Ba3Sc2ZrSO8 (C2/m, no. 12) | MACE-MPA-0 (machine-learned potential) (remark: doubtful: the cell and its end members may not have kept one structure) | alloy formation enthalpy from the P-3m1 parent compounds Ba3Sc2ZrO9 and Ba3Sc2ZrS9: -40.24 meV per atom
Ba3Sc2ZrS5O4 (P1, no. 1) | AM05 (remark: doubtful: it includes the strain energy of another functional's geometry) | alloy formation enthalpy from the P-3m1 parent compounds Ba3Sc2ZrO9 and Ba3Sc2ZrS9: -123.1 meV per atom